{"compound": "Si", "space_group": "Fd-3m", "system": "positive (interstitial-type) Frank partial with an C interstitial, Burgers vector 1/3⟨111⟩, line along ⟨110⟩, fault plane (111), core structure: 5/7 ring, with every atom fourfold, one defect per 15.4 Å of line", "method": "r2SCAN", "C nearest-neighbour distance at the dislocation core (q = 0) [Å]": 1.87, "Löwdin charge on C at the dislocation core in charge state 0 [e]": -0.91, "distance r from the core center, most stable site, charge state 0 [Å]": 1.6, "excess Voronoi cell volume in the defect-free core at its preferred segregation site (charge state 0) [%]": -4.4}